Computed values

Task: estimate the HSE06 result for Rb4Na15LiO10 (space group C2).
Answer: calculated band gap 3.35 eV

Q: What does HSE06 give for KNa2BO3 (space group Pmmn, no. 59)?
A: The calculated band gap is 3.94 eV.

Q: What does HSE06 give for K2CuAs (space group Cmcm, no. 63)?
A: The calculated band gap is 1.76 eV.

Q: What does HSE06+D3 give for CsLu2BiSe6 (space group Cm, no. 8)?
A: The calculated band gap is 2.01 eV.

Task: estimate the r2SCAN result for LaNiAsO6 (space group P312).
Answer: calculated band gap 1.63 eV

Task: estimate the HSE06 result for Cs2KAgF6 (space group I4/mmm).
Answer: calculated band gap 1.94 eV

Task: estimate the HSE06 result for RaBaHf2O6 (space group P4/mmm, no. 123).
Answer: calculated band gap 5.20 eV

Q: What does r2SCAN give for Ce2NpO6 (space group P-3m1, no. 164)?
A: The calculated band gap is 0.35 eV.

Q: What does r2SCAN give for KVO2 (space group P41212, no. 92)?
A: The calculated band gap is 0.00 eV.

Q: What does r2SCAN+U give for GdAgTiO4 (space group Pnma)?
A: The calculated band gap is 2.38 eV.

Task: estimate the r2SCAN+rVV10 result for CsLuCdTe3 (space group Cmcm).
Answer: calculated band gap 1.81 eV

Task: estimate the r2SCAN+rVV10 result for Tl2Cd3Se4 (space group Pnma, no. 62).
Answer: calculated band gap 1.44 eV

Task: estimate the HSE06 result for Ba2IrVS6 (space group P-3m1).
Answer: calculated band gap 0.68 eV

Task: estimate the DD-r2SCANH with spin-orbit coupling result for Tl2LuYO4 (space group P3m1, no. 156).
Answer: calculated band gap 2.97 eV

Task: estimate the r2SCAN result for KCr4O8 (space group I4/m).
Answer: calculated band gap 0.00 eV

Q: What does r2SCAN+U give for MnCrF7 (space group Imma, no. 74)?
A: The calculated band gap is 1.98 eV.

Task: estimate the HSE06 result for LaMg3As3 (space group R-3, no. 148).
Answer: calculated band gap 1.62 eV

Measurements on I (Cmce) find a band gap of 1.25 eV.
Task: estimate the PBE result for I (space group Pm-3m).
Answer: calculated band gap 0.00 eV

Task: estimate the HSE06 result for anhydrite-type sodium perchlorate.
Answer: calculated band gap 7.84 eV

Q: What does HSE06 give for AgCuB2S4 (space group I-4)?
A: The calculated band gap is 2.94 eV.

Q: What does HSE06 give for Na2Be2GeSe (space group Pmm2)?
A: The calculated band gap is 0.00 eV.

Task: estimate the r2SCAN result for Ag4Ni3MnO8 (space group R-3m, no. 166).
Answer: calculated band gap 0.00 eV

Q: What does r2SCAN+U give for NiVF8 (space group P-1)?
A: The calculated band gap is 1.51 eV.

Task: estimate the r2SCAN result for GdRh3Si2 (space group Imma, no. 74).
Answer: calculated band gap 0.00 eV

Task: estimate the r2SCAN+rVV10 result for Tl3W2Br9 (space group P-3m1).
Answer: calculated band gap 1.80 eV

Q: What does HSE06 give for cubic K2Sn2O3?
A: The calculated band gap is 1.91 eV.

Task: estimate the HSE06 result for anti-Ruddlesden–Popper Ca4Bi2O.
Answer: calculated band gap 1.42 eV

Q: What does DD-r2SCANH with spin-orbit coupling give for AgP2 (space group P21/c)?
A: The calculated band gap is 1.19 eV.

Task: estimate the GW (G₀W₀@r2SCAN) result for BaYO(BO3) (space group P-6, no. 174) (start: r²SCAN).
Answer: calculated band gap 6.11 eV

Q: What does DD-r2SCANH with spin-orbit coupling give for BaSO4 (barium sulfate) (space group P-1, no. 2)?
A: The calculated band gap is 9.93 eV.

Task: estimate the HSE06 result for Rb2AgSb (space group Cmcm, no. 63).
Answer: calculated band gap 1.79 eV

Task: estimate the HSE06 result for Sr2CuAlO4 (space group P4/mmm).
Answer: calculated band gap 3.02 eV